DFT results

DFT-PBEsol run on LiC6 (P6/mmm, no. 191), -3% biaxial strain parallel to (0001) finished: V/N = 7.9 Å3/atom
WC run on ordered Ta0.5Nb1.5AsBi (Pmm2, no. 25), +1.5% axial strain in the [001] direction finished: V/N = 20.3 Å3/atom